Computed values

compound; system; functional; remark; W-F bond length (min) [Å]; maximum bond distance r_max(W–F) [Å]; bond length between adsorbate W and surface O [Å]; perpendicular height above the outermost heavy atom of the adsorbate-free substrate [Å]
(0001) surface of β-Si3N4 with OH and NH coverages of 6.0 and 6.0 nm⁻²; W atom (bonded to 6 F, and to O of the surface) of intact adsorbed WF6, surface coverage 0.67 nm⁻²; r2SCAN+rVV10; "the surface is metastable, as it has a lower form; a bond of the surface opens"; 1.84; 2.03; 1.96; 1.8